Calculations on Mo-substituted ZnO (P63mc, Zn-site dopant fraction 6.25%, dopant concentration 2.6×10²¹ cm⁻³) (neutral dopant superlattice, lattice fixed at the undoped r2SCAN value, Cs site, without SOC) with HSE06 on r²SCAN geometries (remark: not checked against measurements; another form is close in energy, and other methods may prefer it; one dopant per cell can't show mixed charge states) yield a number of free electrons per dopant of 1.